Formula, Theory, Remark, Activation enthalpy ΔH‡ at 298 K for the singlet pathway from isolated reactants [kJ mol⁻¹]
protonolysis reaction WCl6 + CH3C(O)OH → W(CH3C(O)O)Cl5 + HCl in the gas phase, ωB97M-V//ωB97X-D3(BJ), "this method missed its lab check on activation energies; part of the path wasn't followed, so the barrier may be higher", 67.4
the gas-phase protolysis Hf(CH3O)2(NH2)2 + NH3 → Hf(CH3O)(NH2)3 + CH3OH, CCSD(T)//ωB97X-D3(BJ), "the same calculation in ωB97M-V missed its lab check on activation energies; the saddle lies below the separated products; its basis overbinds saddles with such heavy atoms, so the barrier is probably too low", 17.6
the gas-phase oxidative addition IrCl(CO)3 + SiH2Cl2 → Ir(SiH2Cl)Cl2(CO)3, PBE0-D3(BJ)//ωB97X-D3(BJ), the same calculation in ωB97M-V missed its lab check on activation energies, 94.8
protonolysis reaction MoCl2F4(g) + HCl(g) → MoCl3F3(g) + HF(g), PW6B95-D3(BJ)//ωB97X-D3(BJ), the same calculation in ωB97M-V missed its lab check on activation energies, 78.9